Computed values

According to harmonic transition-state theory on r2SCAN+rVV10//rev-vdW-DF2, the reaction Co(CO)4* → Co(CO)3* + CO* on Co/Si-terminated CoSi(100) precovered with 5.1 CH3 per nm² (1.17 nm² cell) (remark: the same calculation in rev-vdW-DF2 missed its lab check on clean surfaces' barriers; the barrier may be too low, as DFT didn't follow the whole path; no saddle was found on the path; the slab's lower magnetic state isn't used; may be too fast, as any rise to the separated fragments isn't counted) has a base-10 logarithm of the reaction probability per incident gas molecule at 300 °C, if not blocked by the layer of 0.0.